At the transition-state theory on r2SCAN+rVV10 level, the reaction Ru(EtCp)2 → C14H17Ru* + H* (by C-H scission, on the surface's metal atoms; Ru(EtCp)2 = bis(ethylcyclopentadienyl)ruthenium) at a full inhibitor layer of aniline (bound by aniline → C6H6N* + ½ H2; 4.5 per nm²) on TiN (100), bare (1.78 nm² supercell, gas pressure 10 Pa) (remark: not checked against measurements; from a constrained structure, not a true saddle; with estimated vibrations) shows an Arrhenius activation energy for reaction from the adsorbed state (250 °C) of 2.83 eV, a log10(A / s⁻¹) for the reaction from the adsorbed state at 250 °C of 13.5, a log10 of the first-order rate constant for reaction of the adsorbed species, in s⁻¹, at 250 °C of -13.8 and a log10 of the reaction probability at 250 °C of -27.4.